Computed values

Compound  Space group  Case  Method  Remark  Substitution energy [eV]
HfZr2N3  P-3m1  C substituting for N (site 4 of 4), 1 in 18  SevenNet-l3i5 (machine-learned potential)  -  1.88
1T-HfSe2  P-3m1  Cl substituting for Se, 1 in 18  rev-vdW-DF2  doubtful: it includes the strain energy of another functional's geometry  -0.71
SnSiO4  Cmmm  substitutional Cl impurity at the O site (Cl(O)) (3-fold site), 1 in 16  DFT (PBE)  doubtful: it includes the strain energy of another functional's geometry  5.96
Ga4Al2As5N  Pm  Ge substituting for Ga (site 2 of 4), 1 in 8  PET-MAD-S 1.6 (machine-learned potential)  -  0.88
ZrSeF2  P4/mmm  substitutional Sb impurity at the Zr site (Sb(Zr)), 1 in 8  MACE-MPA-0 (machine-learned potential)  -  5.28
TiO2  P3121  substitutional N impurity at the O site (N(O)), 1 in 18  DFT (PBE)  -  5.41
LiIO3  P3  substitutional Sn impurity at the I site (Sn(I)), 1 in 6  DFT (r2SCAN)  -  -0.19
Sr2PdO3  Immm  substitutional F impurity at the O site (F(O)) (next to 1 Pd), 1 in 15  SevenNet-l3i5 (machine-learned potential)  -  -1.51